Q: What does PBEsol ΔSCF on r2SCAN+rVV10 geometries give for an I atom (in HHfI2O; bonded to Hf; one of 2 alike) of the adsorbed product of the step O-HfI3* + H2O → O-HfI2(OH)* + HI (earlier: HfI4 binds at O-H and loses I as HI) on low-cristobalite SiO2 (101) facet terminated by single silanols at 4.9/nm² (adsorbate coverage of 0.61 per nm²) (remark: its lab check passed, but had no case like this; the product may have lower forms)?
A: The I 3d5/2 core-electron binding energy (CEBE) from the adsorbate-free substrate's vacuum level on a scale anchored to one measured line is 625.37 eV.